DFT-HSE06 gives the (F_O–C_O) defect complex in HfZrO4 in No. 7 (polar orthorhombic phase, Hf and Zr in alternate (001) planes, charge 0, spin 1/2, on the O site with 1 Hf and 2 Zr at a mean 2.11 Å and the O site with 2 Hf and 2 Zr at a mean 2.19 Å, about C1 symmetry, nucleus: F with 2 Zr at 2.20 to 2.28 Å, 1 Hf at 2.26 Å and 1 O at 2.44 Å, part of the defect, 2.82 Å from the atom with the most spin) (remark: this charge is never the stable one; in a test radical the isotropic part was over 25% off the all-electron value) a smallest-magnitude principal value of the ¹⁹F hyperfine tensor of 0.65 MHz, a ¹⁹F principal hyperfine coupling constant (intermediate in magnitude) of -5.47 MHz, a largest-magnitude principal value of the ¹⁹F hyperfine tensor of -8.80 MHz and a core-electron contribution A_1c to the ¹⁹F Fermi contact term of -0.25 MHz.
DFT-HSE06 gives the (F_O–B_Mg) defect complex in periclase (MgO) (charge -1, spin 1/2, about Cs symmetry, nucleus: F with 4 Mg at 1.88 to 2.18 Å, part of the defect, 2.55 Å from the atom with the most spin) (remark: in a test radical the isotropic part was over 25% off the all-electron value) a smallest-magnitude principal value of the ¹⁹F hyperfine tensor of 37.7 MHz, a ¹⁹F principal hyperfine coupling constant (intermediate in magnitude) of 43.0 MHz, a largest-magnitude principal value of the ¹⁹F hyperfine tensor of 89.7 MHz and a core-electron contribution A_1c to the ¹⁹F Fermi contact term of -7.38 MHz.
DFT-HSE06 predicts that the (F_i–In_Ga) defect complex in wurtzite GaN (charge 0, spin 1/2, about C1 symmetry, nucleus: F with 2 Ga at 1.86 to 2.01 Å, part of the defect, 2.19 Å from the atom with the most spin) (remark: this charge is never the stable one; in a test radical the isotropic part was over 25% off the all-electron value) has a smallest-magnitude principal value of the ¹⁹F hyperfine tensor of 141 MHz, a ¹⁹F principal hyperfine coupling constant (intermediate in magnitude) of 142 MHz, a largest-magnitude principal value of the ¹⁹F hyperfine tensor of 538 MHz and a core-electron contribution A_1c to the ¹⁹F Fermi contact term of -87.6 MHz.
DFT-HSE06 gives the (Si_Hf–F_O) defect complex in zircon-type HfSiO4 (charge +2, spin 1/2, about C1 symmetry, nucleus: F with 1 Si at 1.64 Å and 1 Hf at 2.47 Å, part of the defect, 2.82 Å from the atom with the most spin) (remark: in a test radical the isotropic part was over 25% off the all-electron value) a smallest-magnitude principal value of the ¹⁹F hyperfine tensor of -3.03 MHz, a ¹⁹F principal hyperfine coupling constant (intermediate in magnitude) of -11.0 MHz, a largest-magnitude principal value of the ¹⁹F hyperfine tensor of -11.4 MHz and a core-electron contribution A_1c to the ¹⁹F Fermi contact term of -0.12 MHz.
DFT-HSE06 gives the (F_O–F_O) defect complex in theta-Al2O3 (charge +1, spin 1/2, on the O site with 3 Al at a mean 1.83 Å and the O site with 3 Al at a mean 1.79 Å, about C1 symmetry, nucleus: F with 3 Al at 1.85 to 2.12 Å, part of the defect, 1.85 Å from the atom with the most spin) (remark: this charge is never the stable one; in a test radical the isotropic part was over 25% off the all-electron value) a smallest-magnitude principal value of the ¹⁹F hyperfine tensor of 672 MHz, a ¹⁹F principal hyperfine coupling constant (intermediate in magnitude) of 676 MHz, a largest-magnitude principal value of the ¹⁹F hyperfine tensor of 837 MHz and a core-electron contribution A_1c to the ¹⁹F Fermi contact term of -21.7 MHz.